reaction Rh(acac)(cod)* → Rh(cod)* + acac* on Rh(111) precovered with 5.7 CO per nm², 1.57 nm² cell, acac: acetylacetonate, cod: 1,5-cyclooctadiene | rev-vdW-DF2 (remark: this method missed its lab check on clean surfaces' barriers; DFT didn't follow the whole path; the clean surface's value is doubtful) | ΔEa,app (covered − clean), with gas-phase reference states -0.10 eV
reaction Co(acac)2* + H* → Co(acac)* + Hacac* on Si-terminated CoSi2(111) precovered with 8.1 H per nm², 1.49 nm² cell, Hacac: acetylacetone (enol), acac: acetylacetonate | optB88-vdW//rev-vdW-DF2 (remark: the same calculation in rev-vdW-DF2 missed its lab check on clean surfaces' barriers; the layer has a lower arrangement that the search missed; the barrier may be too high, as the path starts above the reactants' lowest state; DFT didn't follow the whole path; the clean surface's cell may differ in width; the clean surface's value is doubtful) | ΔEa,app (covered − clean), with gas-phase reference states -0.08 eV
surface step SiH3CH3* → CH3* + SiH3* on Si-terminated C54-TiSi2(111) with a preadsorbed Si coverage of 8.8 nm⁻², 1.36 nm² cell | rev-vdW-DF2 (remark: this method missed its lab check on clean surfaces' barriers; it binds differently on the clean surface) | ΔEa,app (covered − clean), with gas-phase reference states 0.93 eV
reaction Ru(chd)(CO)3* → Ru(CO)3* + chd* on Ru(10-15) precovered with 5.9 O per nm², 1.69 nm² cell, chd: 1,3-cyclohexadiene | RPBE//rev-vdW-DF2 (remark: the barrier may be far too high, as the path may not begin at the reactant's lowest pose; the layer rearranges into a higher form than its reference, and a lower one may exist; the search may have missed a lower arrangement of the layer; the clean surface was searched harder than the layer; DFT didn't follow the whole path; it binds differently on the clean surface; the clean surface's value is doubtful) | ΔEa,app (covered − clean), with gas-phase reference states 2.04 eV
the reaction AlH3(N(CH3)3)* → AlH2(N(CH3)3)* + H* on Al/Ni-terminated NiAl(110) precovered with 1.2 iPr-amd per nm², 1.64 nm² cell, iPr-amd: N,N'-diisopropylacetamidinate | r²SCAN+rVV10//rev-vdW-DF2 (remark: the same calculation in rev-vdW-DF2 missed its lab check on clean surfaces' barriers; the clean surface's cell may differ in width) | ΔEa,app (covered − clean), with gas-phase reference states 0.45 eV
reaction Ir(CH2CHCHCH2)(Cp)* → Ir(CH2CHCCH2)(Cp)* + H* on Ir(111) precovered with 5.6 NH per nm², 1.61 nm² cell | rev-vdW-DF2 (remark: this method missed its lab check on clean surfaces' barriers; the layer has a lower arrangement that the search missed; counts from the reactant's rearranged layer; the top may be too high, as its layer is in a higher form than the reactant's; the search may have missed a lower arrangement of the layer; it binds differently on the clean surface) | ΔEa,app (covered − clean), with gas-phase reference states 0.94 eV
reaction Ni(CH2CHCH2)(Cp)* → Ni(CH2CHCH)(Cp)* + H* on Si-terminated NiSi2(111) precovered with 5.2 CH2CHCH2 per nm², 1.15 nm² cell | rev-vdW-DF2 (remark: this method missed its lab check on clean surfaces' barriers; the layer has a lower arrangement that the search missed; the surface itself rearranges; counts from the reactant's rearranged layer; the top may be too high, as its layer is in a higher form than the reactant's; the search may have missed a lower arrangement of the layer; it binds differently on the clean surface) | ΔEa,app (covered − clean), with gas-phase reference states 1.82 eV
MoCl4* → MoCl3* + Cl* step on Si-terminated Mo3Si(110) at a CH3 precoverage of 7.4 nm⁻², 1.35 nm² cell | RPBE//rev-vdW-DF2 (remark: the layer has a lower arrangement that the search missed; the layer rearranges into a higher form than its reference, and a lower one may exist; it binds differently on the clean surface) | ΔEa,app (covered − clean), with gas-phase reference states 5.30 eV
SiH3N(CH3)2* → N(CH3)2* + SiH3* on Co/Si-terminated CoSi(100) with 13.7 Si/nm² preadsorbed, 1.17 nm² cell | RPBE//rev-vdW-DF2 (remark: it binds differently on the clean surface) | ΔEa,app (covered − clean), with gas-phase reference states 0.20 eV
Cl transfer to the surface (Ti(CH3)Cl3* → Ti(CH3)Cl2* + Cl*) on the Al-terminated Al3Ti(110) slab with a preadsorbed Ti layer of 17.9 atoms nm⁻², 1.4 nm² cell | RPBE//rev-vdW-DF2 (remark: the surface itself rearranges; the program warned about an electronic state; the clean surface was searched harder than the layer) | ΔEa,app (covered − clean), with gas-phase reference states -4.07 eV
bond scission in Mo(PF3)6* to give Mo(PF3)5* and PF3* on Mo(110) with a pre-existing CO adlayer of density 8.0 nm⁻², 1.75 nm² cell | optB88-vdW//rev-vdW-DF2 (remark: the same calculation in rev-vdW-DF2 missed its lab check on clean surfaces' barriers; the clean surface's value is doubtful) | ΔEa,app (covered − clean), with gas-phase reference states 0.12 eV
the reaction Al(CH3)3* → Al(CH3)2* + CH3* on Al/Sc-terminated Al3Sc(111) precovered with 7.7 Br per nm², 1.16 nm² cell | optB88-vdW//rev-vdW-DF2 (remark: the same calculation in rev-vdW-DF2 missed its lab check on clean surfaces' barriers; it binds differently on the clean surface) | ΔEa,app (covered − clean), with gas-phase reference states 2.06 eV
the reaction WO2Cl2* → WOCl2* + O* on Si-terminated tetragonal WSi2(112) precovered with 18.5 W per nm², 1.24 nm² cell | r²SCAN+rVV10//rev-vdW-DF2 (remark: the same calculation in rev-vdW-DF2 missed its lab check on clean surfaces' barriers; the barrier may be too high, as the path starts above the reactants' lowest state; the surface itself rearranges; the layer is metastable; only an estimate, as no saddle converged; the clean surface's value is doubtful; further bonds break past the saddle) | ΔEa,app (covered − clean), with gas-phase reference states -5.26 eV
H elimination from adsorbed Si2H6 to adsorbed SiH3SiH2 on Si-terminated IrSi(011) (lattice axes b < a < c) carrying 5.1 F/nm², 1.57 nm² cell | rev-vdW-DF2 (remark: this method missed its lab check on clean surfaces' barriers; the clean surface's value is doubtful) | ΔEa,app (covered − clean), with gas-phase reference states -0.50 eV
reaction RuCl2(CO)3* + H* → RuCl(CO)3* + HCl* on Ru/Si-terminated CsCl-type RuSi(110) precovered with 10.3 H per nm², 0.97 nm² cell | RPBE//rev-vdW-DF2 (remark: the clean surface was searched harder than the layer) | ΔEa,app (covered − clean), with gas-phase reference states 1.35 eV
reaction Si3H8* + F* → SiH3SiH2SiH2* + HF* on Si-terminated MnP-type RhSi(011) (axes b < a < c) precovered with 10.1 F per nm², 1.58 nm² cell | optB88-vdW//rev-vdW-DF2 (remark: the same calculation in rev-vdW-DF2 missed its lab check on clean surfaces' barriers; the layer has a lower arrangement that the search missed; the surface itself rearranges; the layer rearranges into a lower form than its reference; may include a further rebuilding of the surface; only an estimate, as no saddle converged; it binds differently on the clean surface; the clean surface's value is doubtful) | ΔEa,app (covered − clean), with gas-phase reference states 1.40 eV
the reaction TaF5* → TaF4* + F* on Si-terminated TaSi2(10-12) precovered with 6.5 I per nm², 1.53 nm² cell | rev-vdW-DF2 (remark: this method missed its lab check on clean surfaces' barriers; the search may have missed a lower arrangement of the layer; it binds differently on the clean surface) | ΔEa,app (covered − clean), with gas-phase reference states 1.32 eV
reaction Al(CH3CH(CH2)CH3)3* → Al(CH3CH(CH2)CH3)2* + CH3CH(CH2)CH3* on Al-terminated RuAl(100) precovered with 1.9 acac per nm², 1.61 nm² cell, acac: acetylacetonate | optB88-vdW//rev-vdW-DF2 (remark: the same calculation in rev-vdW-DF2 missed its lab check on clean surfaces' barriers; the barrier may be too high, as the path starts above the reactants' lowest state; the clean surface was searched harder than the layer; only an estimate, as no saddle converged; it binds differently on the clean surface) | ΔEa,app (covered − clean), with gas-phase reference states -0.03 eV
the reaction Ni(CH2CHCH2)2* → Ni(CH2CHCH2)(CH2CCH2)* + H* on Ni-terminated δ-Ni2Si(100) (axes b < a < c) precovered with 6.7 CH3 per nm², 1.05 nm² cell | r²SCAN+rVV10//rev-vdW-DF2 (remark: the same calculation in rev-vdW-DF2 missed its lab check on clean surfaces' barriers; the layer rearranges into a higher form than its reference, and a lower one may exist; it binds differently on the clean surface) | ΔEa,app (covered − clean), with gas-phase reference states 2.91 eV
N2* dissociation to 2 N* on NbSi2(10-12) (Si-terminated, 15.6 Si/nm² precoverage), 1.53 nm² cell | rev-vdW-DF2 (remark: this method missed its lab check on clean surfaces' barriers; the layer has a lower arrangement that the search missed; the barrier may be far too high, as the path may not begin at the reactant's lowest pose; the layer is metastable; it binds differently on the clean surface) | ΔEa,app (covered − clean), with gas-phase reference states 0.48 eV
H elimination from adsorbed Si3H8 to adsorbed SiH3SiH2SiH2 on Si-terminated PtSi(011) (lattice axes b < a < c) carrying 5.1 F/nm², 1.58 nm² cell | optB88-vdW//rev-vdW-DF2 (remark: the same calculation in rev-vdW-DF2 missed its lab check on clean surfaces' barriers; it binds differently on the clean surface) | ΔEa,app (covered − clean), with gas-phase reference states 0.05 eV